Relaxed structures from a DFT study of an O vacancy near the interface of Al2SiO5 on GaN(0001)

They can include metastable forms and reference structures, such as a clean host or a free molecule. Learned potentials proposed many of the starting structures, and made any amorphous part.

A periodic cell (Al30Ga75H4N75O75Si15), relaxed in r2SCAN:
274
Lattice="11.4785 0 0 -0.4415 11.47 0 0.5053 -0.5656 23.5528" pbc="T T T"
N 3.591 0.933 0.034
N 1.007 10.144 0.031
N 0.469 1.67 0.055
N 2.694 3.971 0.084
N 8.072 5.565 0.085
N 10.292 7.852 0.061
N 7.249 8.622 0.065
N 9.389 10.879 0.081
Ga 8.464 0.732 0.503
Ga 5.386 1.504 0.504
Ga 7.569 3.743 0.546
Ga 3.636 7.548 0.506
Ga 10.687 3.016 0.634
Ga 4.503 4.528 0.581
Ga 1.422 5.315 0.61
Ga 9.879 6.012 0.605
Ga 6.691 6.839 0.622
Ga 0.601 8.335 0.644
Ga 5.846 9.843 0.559
Ga 2.829 10.559 0.582
Ga 2.244 2.201 0.685
Ga 8.951 9.088 0.729
Ga -0.32 11.384 0.712
N 8.475 0.693 2.487
N 5.398 1.452 2.485
N 7.599 3.746 2.517
N 3.617 7.57 2.525
N 5.847 9.888 2.532
N 2.293 2.198 2.613
N 10.691 2.986 2.587
N 4.509 4.505 2.555
N 1.429 5.303 2.575
N 9.828 6.046 2.568
N 6.724 6.818 2.584
N 0.566 8.34 2.585
N 8.954 9.106 2.646
N 2.76 10.624 2.552
N -0.341 11.383 2.634
Ga 6.717 0.193 3.168
Ga 3.644 0.93 3.192
Ga 0.53 1.706 3.244
Ga 8.913 2.474 3.17
Ga 5.833 3.236 3.16
Ga 2.749 4.004 3.187
Ga 11.146 4.773 3.206
Ga 8.048 5.533 3.175
Ga 4.944 6.298 3.163
Ga 1.889 7.068 3.224
Ga 10.281 7.821 3.227
Ga 7.158 8.601 3.2
Ga 4.08 9.344 3.171
Ga 1.008 10.12 3.232
Ga 9.356 10.905 3.226
N 6.72 0.189 5.134
N 8.925 2.467 5.131
N 5.834 3.235 5.123
N 8.05 5.529 5.139
N 4.947 6.295 5.131
N 4.071 9.357 5.145
N 3.63 0.935 5.155
N 0.539 1.698 5.195
N 2.743 3.992 5.154
N 11.145 4.763 5.159
N 1.87 7.066 5.179
N 10.271 7.834 5.18
N 7.159 8.601 5.159
N 0.989 10.126 5.188
N 9.366 10.896 5.176
Ga 11.574 -0.085 5.832
Ga 8.482 0.694 5.793
Ga 5.389 1.459 5.775
Ga 2.312 2.211 5.808
Ga 10.688 2.979 5.782
Ga 7.599 3.741 5.759
Ga 4.511 4.513 5.763
Ga 1.433 5.274 5.789
Ga 9.819 6.042 5.771
Ga 6.71 6.805 5.756
Ga 3.644 7.572 5.789
Ga 0.557 8.346 5.823
Ga 8.927 9.104 5.792
Ga 5.83 9.874 5.783
Ga 2.755 10.626 5.819
N 8.49 0.689 7.747
N 5.371 1.465 7.725
N 10.696 2.973 7.736
N 7.6 3.736 7.717
N 4.503 4.51 7.722
N 1.434 5.274 7.746
N 9.831 6.044 7.72
N 6.706 6.802 7.713
N 3.643 7.565 7.746
N 5.823 9.879 7.743
N 11.562 -0.094 7.805
N 2.305 2.203 7.783
N 0.567 8.36 7.786
N 8.929 9.095 7.753
N 2.743 10.622 7.793
Ga 6.705 0.211 8.35
Ga 11.145 4.755 8.346
Ga 8.051 5.536 8.299
Ga 3.638 0.928 8.429
Ga 0.527 1.7 8.401
Ga 8.934 2.475 8.369
Ga 5.823 3.244 8.359
Ga 2.754 4 8.388
Ga 4.951 6.278 8.377
Ga 1.884 7.057 8.378
Ga 10.273 7.829 8.366
Ga 7.148 8.587 8.352
Ga 4.068 9.336 8.412
Ga 9.339 10.87 8.429
Ga 0.986 10.141 8.476
N 8.074 5.552 10.23
N 6.684 0.248 10.274
N 8.942 2.491 10.33
N 5.82 3.257 10.305
N 11.153 4.745 10.298
N 4.95 6.249 10.349
N 1.893 7.048 10.334
N 10.312 7.818 10.316
N 7.126 8.576 10.295
N 3.627 0.914 10.411
N 0.509 1.693 10.368
N 2.745 4.002 10.362
N 4.064 9.296 10.377
N 9.287 10.854 10.416
N 0.971 10.167 10.502
Ga 9.831 6.039 10.848
Ga 2.289 2.21 10.935
Ga 7.599 3.796 10.852
Ga 1.415 5.276 10.935
Ga 6.729 6.783 10.878
Ga 5.839 9.902 10.889
Ga 11.468 -0.061 11.047
Ga 8.414 0.725 10.97
Ga 5.377 1.48 11.008
Ga 10.69 2.993 10.977
Ga 4.513 4.482 11.029
Ga 3.652 7.508 11.007
Ga 0.584 8.327 10.953
Ga 8.893 9.016 11.01
Ga 2.809 10.591 11.132
H 8.908 8.561 12.47
O 5.948 10.424 12.59
O 7.58 3.866 12.702
O 9.781 5.701 12.7
O 6.831 6.417 12.683
O 8.296 1.125 12.831
O 5.384 1.964 12.838
O 2.21 2.24 12.796
O 1.093 5.473 12.814
O 1.029 8.197 12.794
O 11.056 0.394 12.875
O 11.05 3.138 12.889
O 4.248 4.362 12.94
O 3.52 6.923 12.873
O 3.277 10.327 12.886
Al 7.063 2.314 13.424
Al 0.606 1.777 13.521
Al 11.089 4.8 13.485
Al 8.2 5.451 13.501
Al 1.918 6.752 13.729
Al 3.797 2.485 13.784
Al 9.48 0.224 13.867
Si 4.288 5.724 13.918
O 8.11 10.131 13.96
Si 6.434 10.148 14.065
Si 0.507 8.911 14.197
Al 6.326 7.09 14.288
O 10.433 9.021 14.308
O 1.324 10.263 14.448
Si 2.884 10.829 14.359
O 3.527 0.915 14.565
O 8.094 7.048 14.632
O 5.944 8.71 14.586
Al 8.811 8.675 14.798
O 8.752 4.504 14.886
O 2.937 5.72 14.913
O 6.482 -0.227 15.146
O 7.048 2.487 15.091
O 1.002 7.588 15.09
O 0.741 1.551 15.168
O 11.21 5.175 15.254
O 9.618 0.799 15.448
O 3.658 3.321 15.374
O 3.563 10.282 15.809
Si 9.777 4.724 16.043
O 8.683 9.25 16.387
Al 2.732 4.658 16.516
Al 0.145 6.676 16.476
Al 5.627 -0.393 16.637
Al 1.096 0.847 16.641
Si 6.652 2.481 16.597
Al 3.679 2.3 16.847
O 5.334 1.496 16.864
O 10.058 3.353 16.908
O 0.751 10.551 16.912
Al 9.474 1.342 17.023
O 1.589 3.332 16.967
O 9.751 6.084 16.964
O 6.491 3.938 17.215
O 1.62 6.021 17.231
O 2.725 0.897 17.348
Al 2.675 10.557 17.381
O 7.776 1.675 17.545
O 11.219 8.047 17.485
O 4.087 6.826 17.614
O 6.811 6.843 17.733
O 6.562 10.136 17.72
Al 11.624 3.204 17.823
O 3.878 3.824 17.844
Si 8.174 9.71 17.799
O 11.279 1.362 17.931
Si 0.434 9.363 18.001
O 2.067 8.971 18.145
O 9.37 -0.271 18.212
Al 8.508 6.776 18.242
O 4.238 10.76 18.192
Al 2.506 7.18 18.301
Si 5.417 6.982 18.525
Al 5.45 4.107 18.608
O 8.521 8.491 18.81
Al 5.497 10.11 19.224
O 11.252 10.141 19.225
Al 10.754 0.094 19.264
O 11.294 4.118 19.259
O 8.836 5.361 19.306
Al 7.512 1.755 19.392
O 5.128 8.354 19.391
O 9.13 2.582 19.51
O 5.42 5.636 19.534
O 6.17 2.842 19.637
Si 9.723 4.126 19.734
O 7.109 0.076 19.934
O 2.115 6.886 19.932
O 10.672 0.887 20.902
O 5.325 10.101 21.116
O 1.76 -0.367 21.296
O 1.404 2.568 21.3
O 2.327 4.726 21.307
O 9.394 7.322 21.305
O 2.918 8.999 21.332
O 8.027 9.873 21.348
O 7.627 1.94 21.354
O 4.596 2.593 21.424
O 10.082 3.837 21.352
O 0.299 6.047 21.441
Si 2.431 6.364 21.422
O 6.381 7.492 21.395
O 0.239 8.656 21.45
Al 9.415 2.139 21.532
Si 6.22 2.931 21.519
Al 0.458 4.245 21.54
O 6.693 4.47 21.504
Al 5.68 5.88 21.489
O 4.063 6.685 21.482
Al 4.635 8.449 21.462
Si 6.75 10.836 21.491
Al 7.942 8.158 21.721
Al 0.828 0.989 21.751
Al 3.039 3.205 21.788
Si 1.533 9.592 21.804
Si 10.883 7.327 21.855
H 4.054 0.372 22.565
H 8.542 5.008 22.617
H 9.897 10.236 22.615
N 7.187 -0.327 23.271
N 2.321 6.532 23.345
N 9.462 1.937 23.43
N 6.309 2.7 23.427
N 11.696 4.182 23.502
N 5.475 5.722 23.529
N 4.636 8.749 23.474

A periodic cell (Al30Ga75H4N75O75Si15, charge +1, net moment 1 μB), relaxed in r2SCAN:
274
Lattice="11.4785 0 0 -0.4415 11.47 0 0.5053 -0.5656 23.5528" pbc="T T T"
N 3.588 0.919 0.035
N 0.993 10.131 0.042
N 0.469 1.658 0.065
N 2.699 3.958 0.092
N 8.076 5.548 0.08
N 10.28 7.844 0.062
N 7.236 8.599 0.051
N 9.381 10.867 0.08
Ga 8.459 0.722 0.494
Ga 5.387 1.488 0.494
Ga 3.637 7.529 0.541
Ga 7.574 3.728 0.552
Ga 4.511 4.509 0.584
Ga 1.423 5.293 0.638
Ga 9.876 6.004 0.616
Ga 6.694 6.818 0.628
Ga 5.849 9.83 0.567
Ga 2.816 10.55 0.596
Ga 2.244 2.187 0.693
Ga 10.687 2.997 0.654
Ga 0.584 8.327 0.659
Ga 8.936 9.078 0.728
Ga -0.332 11.374 0.721
N 8.473 0.682 2.483
N 5.401 1.438 2.482
N 7.602 3.733 2.524
N 3.62 7.555 2.542
N 5.85 9.875 2.536
N 2.296 2.184 2.622
N 10.691 2.973 2.603
N 4.515 4.49 2.56
N 1.431 5.289 2.592
N 9.829 6.035 2.576
N 6.726 6.803 2.589
N 0.564 8.327 2.595
N 8.95 9.095 2.647
N 2.76 10.611 2.563
N -0.345 11.371 2.642
Ga 6.72 0.181 3.171
Ga 3.651 0.919 3.198
Ga 8.912 2.458 3.179
Ga 5.837 3.219 3.167
Ga 2.755 3.99 3.196
Ga 11.145 4.761 3.217
Ga 8.05 5.518 3.182
Ga 4.949 6.281 3.172
Ga 1.887 7.057 3.235
Ga 10.277 7.81 3.235
Ga 7.159 8.587 3.208
Ga 4.083 9.334 3.179
Ga 1.005 10.109 3.238
Ga 9.351 10.894 3.231
Ga 0.531 1.693 3.252
N 6.727 0.174 5.142
N 8.927 2.451 5.144
N 5.84 3.217 5.136
N 8.055 5.517 5.146
N 4.951 6.281 5.139
N 3.643 0.925 5.166
N 0.542 1.687 5.202
N 2.748 3.982 5.161
N 11.147 4.753 5.17
N 1.874 7.058 5.188
N 10.276 7.822 5.188
N 7.163 8.587 5.168
N 4.078 9.345 5.154
N 0.992 10.114 5.191
N 9.365 10.888 5.186
Ga 11.578 -0.097 5.832
Ga 8.481 0.682 5.814
Ga 5.404 1.44 5.792
Ga 2.316 2.2 5.805
Ga 10.69 2.969 5.788
Ga 7.605 3.73 5.767
Ga 4.517 4.499 5.768
Ga 1.436 5.265 5.79
Ga 9.822 6.031 5.781
Ga 6.716 6.79 5.76
Ga 3.649 7.56 5.793
Ga 0.562 8.336 5.831
Ga 8.934 9.092 5.797
Ga 5.837 9.862 5.79
Ga 2.759 10.613 5.816
N 10.697 2.969 7.745
N 7.61 3.73 7.728
N 4.511 4.497 7.732
N 1.441 5.27 7.748
N 9.835 6.033 7.734
N 6.711 6.785 7.719
N 11.572 -0.105 7.805
N 8.486 0.679 7.784
N 5.402 1.438 7.758
N 2.309 2.194 7.78
N 3.652 7.557 7.754
N 0.579 8.351 7.798
N 8.943 9.084 7.757
N 5.834 9.86 7.758
N 2.749 10.611 7.79
Ga 8.056 5.528 8.314
Ga 7.167 8.566 8.348
Ga 6.718 0.164 8.402
Ga 3.643 0.918 8.406
Ga 0.525 1.69 8.392
Ga 8.939 2.474 8.386
Ga 5.838 3.235 8.357
Ga 2.754 3.991 8.376
Ga 11.156 4.751 8.354
Ga 4.957 6.269 8.377
Ga 1.894 7.048 8.381
Ga 10.285 7.816 8.374
Ga 4.073 9.332 8.407
Ga 9.355 10.859 8.429
Ga 0.996 10.134 8.48
N 5.835 3.248 10.306
N 11.178 4.753 10.309
N 8.073 5.55 10.254
N 1.914 7.041 10.347
N 10.336 7.804 10.322
N 7.16 8.546 10.282
N 6.703 0.16 10.395
N 3.641 0.914 10.378
N 0.502 1.688 10.358
N 8.947 2.5 10.357
N 2.742 3.989 10.351
N 4.946 6.249 10.366
N 4.069 9.309 10.375
N 9.312 10.853 10.409
N 0.991 10.169 10.523
Ga 5.394 1.469 10.949
Ga 2.282 2.191 10.882
Ga 7.606 3.806 10.903
Ga 9.837 6.029 10.868
Ga 6.74 6.764 10.892
Ga 5.854 9.813 10.928
Ga 8.464 0.725 10.972
Ga 10.708 3.008 10.987
Ga 4.507 4.473 10.996
Ga 1.438 5.275 10.952
Ga 3.65 7.534 10.998
Ga 0.601 8.321 10.966
Ga 8.925 9.011 11.006
Ga 11.482 -0.061 11.059
Ga 2.825 10.612 11.132
H 8.98 8.629 12.474
O 2.234 2.057 12.749
O 7.48 3.926 12.734
O 9.754 5.603 12.676
O 5.87 9.342 12.745
O 8.281 1.09 12.829
O 5.435 1.837 12.803
O 6.635 6.514 12.767
O 1.129 8.198 12.782
O 11.035 0.424 12.883
O 11.146 3.192 12.879
O 4.102 4.193 12.87
O 1.236 5.516 12.87
O 3.461 10.575 12.884
O 3.762 7.267 12.993
Al 7.095 2.331 13.409
Al 0.599 1.783 13.518
Al 11.153 4.873 13.465
Al 5.483 7.646 13.497
Al 3.848 2.228 13.598
Al 8.142 5.672 13.628
Al 2.151 6.774 13.788
Al 9.459 0.195 13.878
O 8.057 10.101 13.951
Si 0.594 8.921 14.166
Si 6.445 9.852 14.245
O 10.549 9.236 14.297
Si 4.246 4.75 14.41
O 1.431 10.274 14.361
Si 2.953 10.856 14.386
O 8.56 7.136 14.482
O 3.486 0.944 14.715
Al 8.967 8.724 14.802
O 6.34 -0.361 15.035
O 8.553 4.564 14.961
O 5.993 8.454 14.953
O 7.079 2.346 15.081
O 4.041 3.275 15.122
O 3.013 5.629 15.08
O 1.078 7.597 15.082
O 0.778 1.711 15.187
O 11.128 5.243 15.234
O 9.674 0.777 15.448
O 3.555 10.272 15.846
Si 9.685 4.776 16.009
O 8.691 9.397 16.345
Al 11.513 6.742 16.453
Al 5.605 -0.381 16.636
Al 1.037 0.8 16.568
Si 6.638 2.44 16.573
Al 3.587 2.384 16.744
O 5.279 1.505 16.816
O 10.064 3.358 16.787
O 0.753 10.549 16.812
O 1.761 3.539 16.902
Al 9.469 1.416 16.992
Al 2.777 5.056 17.006
O 9.713 6.095 16.995
O 6.519 3.908 17.172
O 2.653 0.968 17.32
O 1.45 6.204 17.393
O 11.116 8.166 17.383
Al 2.648 10.635 17.4
O 7.747 1.632 17.52
Al 11.689 3.256 17.623
O 3.878 6.59 17.69
O 6.531 10.166 17.7
O 11.295 1.407 17.847
O 3.971 3.86 17.765
O 6.708 6.733 17.754
Si 8.158 9.748 17.775
Si 0.367 9.433 17.946
O 9.343 -0.235 18.235
Al 8.424 6.728 18.233
O 2.002 9.06 18.185
O 4.208 10.803 18.207
Al 2.401 7.335 18.445
Si 5.317 6.886 18.523
Al 5.534 4.074 18.602
O 8.437 8.467 18.733
O 11.296 4.117 19.076
Al 10.735 0.186 19.24
O 4.971 8.307 19.241
Al 5.454 10.063 19.197
O 11.242 10.237 19.172
O 8.807 5.301 19.283
Al 7.543 1.72 19.383
O 9.17 2.535 19.419
O 6.204 2.816 19.625
Si 9.766 4.085 19.636
O 5.344 5.573 19.56
O 7.09 0.067 19.953
O 2.068 6.946 20.043
O 10.684 0.904 20.903
O 5.348 10.012 21.069
O 1.745 -0.377 21.301
O 7.673 1.973 21.331
O 1.418 2.566 21.316
O 10.15 3.801 21.262
O 2.33 4.722 21.319
O 9.386 7.3 21.289
O 6.351 7.489 21.341
O 8.038 9.838 21.335
O 4.616 2.611 21.411
O 0.228 8.646 21.444
O 2.923 9.031 21.363
Al 9.444 2.141 21.538
Si 6.247 2.931 21.512
O 6.699 4.475 21.499
Al 5.663 5.867 21.505
O 0.286 6.02 21.474
Si 2.417 6.352 21.496
O 4.049 6.682 21.51
Al 4.605 8.436 21.542
Si 6.753 10.787 21.47
Al 0.469 4.228 21.599
Al 7.926 8.126 21.707
Al 0.833 0.986 21.759
Al 3.055 3.199 21.796
Si 1.516 9.587 21.817
Si 10.87 7.313 21.855
H 4.041 0.352 22.567
H 8.54 4.996 22.612
H 9.893 10.221 22.613
N 7.179 -0.35 23.248
N 9.469 1.931 23.433
N 6.32 2.685 23.418
N 2.314 6.518 23.378
N 11.693 4.166 23.528
N 5.474 5.71 23.534
N 4.63 8.735 23.502

A periodic cell (Al30Ga75H4N75O75Si15, charge +1, net moment 1 μB), relaxed in r2SCAN:
274
Lattice="11.4785 0 0 -0.4415 11.47 0 0.5053 -0.5656 23.5528" pbc="T T T"
N 3.592 0.922 0.031
N 7.242 8.605 0.044
N 0.998 10.133 0.04
N 0.472 1.661 0.062
N 2.702 3.96 0.087
N 8.081 5.551 0.077
N 10.285 7.844 0.062
N 9.386 10.87 0.079
Ga 8.463 0.722 0.502
Ga 5.389 1.495 0.495
Ga 3.642 7.532 0.546
Ga 7.576 3.734 0.556
Ga 4.513 4.515 0.582
Ga 1.423 5.292 0.634
Ga 9.88 6.005 0.616
Ga 6.702 6.825 0.628
Ga 5.854 9.831 0.567
Ga 2.819 10.554 0.596
Ga 2.248 2.189 0.691
Ga 10.694 3 0.657
Ga 0.588 8.329 0.658
Ga 8.941 9.079 0.725
Ga -0.327 11.376 0.72
N 8.477 0.683 2.485
N 5.402 1.441 2.478
N 7.604 3.737 2.521
N 3.621 7.556 2.54
N 5.853 9.875 2.533
N 2.297 2.187 2.617
N 10.696 2.975 2.601
N 4.516 4.493 2.555
N 1.432 5.29 2.586
N 9.832 6.035 2.574
N 6.729 6.805 2.586
N 0.566 8.327 2.593
N 8.953 9.094 2.643
N 2.762 10.612 2.558
N -0.34 11.372 2.639
Ga 6.721 0.182 3.169
Ga 3.65 0.919 3.194
Ga 8.916 2.462 3.176
Ga 5.839 3.223 3.163
Ga 2.756 3.991 3.195
Ga 11.148 4.763 3.219
Ga 8.053 5.521 3.185
Ga 4.952 6.283 3.173
Ga 1.888 7.057 3.235
Ga 10.28 7.811 3.236
Ga 7.162 8.588 3.208
Ga 4.085 9.335 3.178
Ga 1.009 10.108 3.239
Ga 9.356 10.891 3.228
Ga 0.534 1.693 3.252
N 6.727 0.173 5.135
N 8.931 2.455 5.137
N 5.841 3.222 5.126
N 8.056 5.518 5.147
N 4.953 6.283 5.137
N 4.078 9.344 5.146
N 3.637 0.922 5.157
N 0.543 1.685 5.201
N 2.747 3.981 5.158
N 11.149 4.753 5.169
N 1.874 7.056 5.185
N 10.275 7.821 5.189
N 7.164 8.585 5.165
N 0.994 10.112 5.191
N 9.371 10.88 5.178
Ga 11.579 -0.1 5.832
Ga 8.49 0.68 5.792
Ga 5.398 1.445 5.773
Ga 2.317 2.198 5.806
Ga 10.694 2.969 5.787
Ga 7.606 3.73 5.764
Ga 4.516 4.501 5.764
Ga 1.438 5.265 5.795
Ga 9.824 6.03 5.784
Ga 6.716 6.791 5.766
Ga 3.648 7.561 5.792
Ga 0.562 8.334 5.833
Ga 8.931 9.09 5.801
Ga 5.836 9.858 5.788
Ga 2.761 10.61 5.818
N 8.505 0.675 7.748
N 5.387 1.448 7.726
N 10.705 2.968 7.744
N 7.611 3.725 7.727
N 4.507 4.498 7.724
N 1.44 5.268 7.75
N 9.836 6.031 7.738
N 6.711 6.784 7.725
N 3.648 7.556 7.744
N 11.571 -0.11 7.805
N 2.309 2.189 7.781
N 0.574 8.346 7.796
N 8.934 9.08 7.764
N 5.832 9.856 7.75
N 2.751 10.603 7.79
Ga 6.723 0.185 8.336
Ga 5.83 3.233 8.345
Ga 8.057 5.524 8.313
Ga 3.645 0.909 8.405
Ga 0.527 1.684 8.392
Ga 8.945 2.46 8.368
Ga 2.753 3.989 8.375
Ga 11.158 4.749 8.36
Ga 4.946 6.272 8.378
Ga 1.898 7.048 8.394
Ga 10.281 7.816 8.377
Ga 7.157 8.566 8.364
Ga 4.073 9.319 8.425
Ga 9.354 10.854 8.429
Ga 0.996 10.127 8.478
N 6.718 0.214 10.264
N 8.959 2.474 10.335
N 5.826 3.248 10.299
N 11.174 4.746 10.322
N 8.076 5.538 10.261
N 4.937 6.245 10.345
N 1.913 7.042 10.342
N 10.319 7.805 10.329
N 7.138 8.541 10.319
N 3.642 0.899 10.383
N 0.505 1.677 10.364
N 2.741 3.986 10.351
N 4.073 9.288 10.387
N 9.311 10.836 10.421
N 0.985 10.157 10.51
Ga 7.608 3.767 10.841
Ga 5.406 1.451 10.921
Ga 2.29 2.186 10.879
Ga 9.841 6.03 10.859
Ga 6.704 6.748 10.874
Ga 5.847 9.877 10.885
Ga 8.444 0.699 10.959
Ga 10.706 2.993 10.978
Ga 4.504 4.486 10.985
Ga 1.445 5.283 10.954
Ga 0.6 8.311 10.959
Ga 8.907 9.002 11.017
Ga 11.488 -0.076 11.057
Ga 3.659 7.513 11.11
Ga 2.823 10.581 11.129
H 8.941 8.606 12.496
O 6.009 10.336 12.6
O 2.239 2.088 12.749
O 7.596 3.804 12.697
O 9.788 5.67 12.721
O 6.697 6.269 12.714
O 8.338 1.074 12.832
O 5.448 1.807 12.787
O 1.031 8.167 12.788
O 11.082 0.378 12.912
O 11.11 3.166 12.891
O 4.162 4.164 12.865
O 1.223 5.463 12.875
O 3.64 7.073 12.921
O 3.311 10.431 12.904
Al 7.102 2.242 13.402
Al 0.617 1.779 13.518
Al 11.169 4.842 13.481
Al 8.183 5.394 13.486
Al 3.867 2.201 13.594
Al 2.145 6.741 13.755
Al 9.504 0.2 13.892
O 8.115 10.115 14.031
Si 6.429 10.133 14.101
Al 6.36 7.189 14.153
Si 0.555 8.835 14.2
Si 4.212 4.758 14.379
O 10.486 8.899 14.421
O 1.321 10.227 14.442
Si 2.87 10.796 14.396
O 8.073 7.099 14.548
O 5.863 8.708 14.641
O 3.456 0.894 14.663
O 8.633 4.553 14.946
Al 8.841 8.675 14.852
O 7.059 2.438 15.064
O 4.06 3.273 15.109
O 3.016 5.598 15.118
O 1.142 7.554 15.104
O 6.443 -0.231 15.156
O 0.781 1.731 15.193
O 11.157 5.251 15.251
O 9.705 0.773 15.473
O 3.54 10.279 15.859
Si 9.729 4.777 16.03
O 8.633 9.242 16.428
Al 0.083 6.76 16.459
Al 1.035 0.808 16.57
Si 6.634 2.462 16.565
Al 5.595 -0.341 16.663
O 5.264 1.552 16.831
Al 3.575 2.425 16.765
O 10.09 3.374 16.814
O 1.786 3.537 16.928
O 0.746 10.568 16.871
Al 9.468 1.404 17.018
Al 2.793 5.075 17.006
O 9.691 6.141 16.95
O 6.55 3.934 17.176
O 2.656 0.987 17.309
O 1.463 6.199 17.426
O 11.145 8.158 17.419
Al 2.644 10.652 17.412
O 7.737 1.63 17.505
Al 11.714 3.25 17.652
O 3.889 6.621 17.687
O 6.702 6.791 17.691
O 6.519 10.157 17.743
O 3.993 3.9 17.767
Si 8.132 9.724 17.835
O 11.298 1.405 17.864
Si 0.375 9.435 17.99
O 9.344 -0.254 18.233
Al 8.421 6.748 18.235
O 2.013 9.075 18.216
O 4.201 10.836 18.226
Si 5.326 6.916 18.515
Al 2.413 7.348 18.463
Al 5.557 4.096 18.601
O 8.411 8.46 18.824
O 11.308 4.121 19.096
O 4.969 8.323 19.249
Al 5.437 10.083 19.22
O 11.22 10.22 19.212
Al 10.731 0.179 19.254
O 8.815 5.302 19.25
Al 7.542 1.733 19.381
O 9.174 2.536 19.378
O 5.394 5.606 19.541
O 6.207 2.829 19.621
Si 9.765 4.081 19.627
O 7.088 0.086 19.966
O 2.07 6.954 20.056
O 10.68 0.912 20.909
O 5.351 10.024 21.082
O 1.745 -0.376 21.298
O 7.685 1.997 21.323
O 1.421 2.566 21.307
O 10.136 3.798 21.254
O 2.334 4.724 21.313
O 9.389 7.3 21.29
O 6.355 7.505 21.342
O 8.046 9.857 21.338
O 4.621 2.619 21.406
O 0.237 8.641 21.446
O 2.931 9.041 21.361
Si 6.25 2.943 21.515
O 6.702 4.486 21.492
Al 5.676 5.882 21.515
O 0.278 6.015 21.468
Si 2.429 6.351 21.502
O 4.059 6.683 21.501
Al 4.61 8.442 21.549
Si 6.758 10.8 21.479
Al 9.447 2.142 21.561
Al 0.467 4.229 21.587
Al 7.935 8.14 21.696
Al 0.836 0.988 21.759
Al 3.058 3.201 21.793
Si 1.521 9.588 21.817
Si 10.874 7.31 21.856
H 4.046 0.354 22.563
H 8.546 5 22.61
H 9.896 10.226 22.613
N 7.184 -0.34 23.252
N 9.472 1.933 23.443
N 6.323 2.691 23.413
N 2.32 6.519 23.373
N 11.694 4.165 23.519
N 5.48 5.717 23.532
N 4.633 8.737 23.503
